{"compound": "L12 Ni3Sn", "space_group": "No. 221", "system": "+2.4% [001] uniaxial strain, lateral dimensions fixed", "method": "PBEsol", "remark": "doubtful: the average over energy may be far from the value at the Fermi level itself, and can even change the other way", "density of states within about 0.2 eV of the Fermi level [states/eV per atom]": 0.717}
{"compound": "C2InSnTa4", "space_group": "No. 187", "method": "GAM", "density of states within about 0.2 eV of the Fermi level [states/eV per atom]": 0.450}
{"compound": "AlCu2InO4", "space_group": "No. 10", "method": "PBEsol", "lattice constant a [Å]": 5.409, "lattice constant b [Å]": 3.060, "lattice constant c [Å]": 5.970, "density [g/cm³]": 5.881, "mean distance to the nearest neighbour [Å]": 1.884, "β of the conventional cell [°]": 108.0}
{"compound": "GeHgSr2", "space_group": "No. 225", "method": "PBEsol", "remark": "doubtful: two programs disagree under PBEsol", "refractive index at 193 nm": 0.756}
{"compound": "AgLiSc2Te4", "space_group": "No. 46", "method": "PET-MAD-S 1.6 (machine-learned potential)", "volume [Å³ per atom]": 26.9}
{"compound": "Ge2O6PbSr", "space_group": "No. 225", "method": "HSE06", "calculated band gap [eV]": 1.26}
{"compound": "AlGaIn6O8Pt", "space_group": "No. 216", "method": "PBEsol", "calculated band gap [eV]": 0.83}
{"compound": "FeSiY", "space_group": "No. 62", "method": "WC", "density of states within about 0.4 eV of the Fermi level [states/eV per atom]": 1.060}
{"compound": "dolomite (C2CaMgO6)", "system": "+1.6% [11-20] uniaxial strain", "method": "r2SCAN", "lattice constant c [Å]": 15.85, "density [g/cm³]": 2.862, "mean distance to the nearest neighbour [Å]": 1.474, "shortest distance from Ca to its first shell of neighbours [Å]": 2.384, "longest distance from Ca to its first shell of neighbours [Å]": 2.390, "mean transverse strain [%]": -0.534, "experiment": "unstrained C2CaMgO6 (dolomite, R-3): c = 16.02 Å (single crystal, X-ray diffraction), density 2.9 g/cm³ (298 K, approximate)"}
{"compound": "BaSrCo4P8", "space_group": "P4/mmm", "system": "+3% biaxial strain in the (001) plane", "method": "LAK", "reflectance at 589 nm [%]": 45.84, "refractive index at 589 nm": 3.095, "extinction coefficient at 589 nm": 2.467, "refractive index at 193 nm": 2.018, "extinction coefficient at 193 nm": 1.718}
{"compound": "Mg4Au3Sb", "space_group": "I4/mmm", "method": "LDA", "volume [Å³ per atom]": 18.2}
{"compound": "Ag2GaLa4Pb", "space_group": "No. 166", "method": "HSE06", "density of states within about 0.2 eV of the Fermi level [states/eV per atom]": 0.752}